Computed values

Crystal & Symmetry & Theory & Remark & Result \\
\hline
MoWO$_5$ (molybdenum tungsten oxide) & No. 107 & GGA-PBE & - & electronic DOS in a window of about ±0.2 eV centered on the Fermi energy 0.406 states/eV per atom \\
Ta-Cu compound TaCu$_5$ & No. 182 & EAM (force field) & without LO-TO splitting & highest phonon wavenumber at q = 0 (without LO–TO splitting) 275 cm-1 \\